compound & symmetry & system & theory & result \\
\hline
SrZnAlSi2 (strontium zinc aluminum silicide) & P3m1 & (11-20) face, 6.2 Å film & DFT (PBE) & DOS within ~0.2 eV of E_F 0.285 states/eV per atom \\
NiPS4 & C2/m & sheet, 2 layers & rVV10 & DOS within ~0.2 eV of E_F 0.387 states/eV per atom; max. atomic spin moment m_s 0.608 Bohr magnetons \\